DFT results

| Formula | Space group | Method | Remark | Formation energy [eV/atom] | expt. |
|---|---|---|---|---|---|
| In-Sn compound In2Sn7 | P-31m | PET-MAD-S 1.6 (machine-learned potential) | - | 0.18 | - |
| Nb-V-Fe compound NbV4Fe5 | P4/mmm | PET-OMat-S (machine-learned potential) | - | -0.13 | - |
| CaSbO4 | P-1 | LDA | doubtful: it includes the strain energy of another functional's geometry | -1.99 | - |
| Mg-Zr-Ir-Al compound MgZrIrAl | F-43m | r2SCAN | - | -0.75 | - |
| YScCr2O8 | I-4m2 | HSE06 | doubtful: it includes the strain energy of another functional's geometry | -2.51 | - |
| Ni2Si (nickel silicide) | P-62m | r²SCAN+rVV10 | doubtful: it includes the strain energy of another functional's geometry | -0.54 | Ni2Si (anti-PbCl2 type, low-temperature form, Pnma): formation enthalpy -132 kJ/mol, or -0.455 eV/atom (298 K) |
| Zr-W-Mo compound ZrW4Mo5 | P4/mmm | OFR2 | doubtful: it includes the strain energy of another functional's geometry | -0.02 | - |
| MnPt7Si2 (manganese platinum silicide) | I4/mmm | r2SCAN | not the ground state | -0.68 | - |
| ZrMnGe2 (zirconium manganese germanide) | P4/nmm | PET-OMat-S (machine-learned potential) | - | -0.51 | - |
| Rb2Cd2OSeS | P-1 | HSE06 | - | -1.07 | - |
| SrAg2TeS | Cmcm | r²SCAN+D3(BJ) | doubtful: it includes the strain energy of another functional's geometry | -0.88 | - |
| CaHOF | Pmn21 | HSE06 | - | -2.74 | - |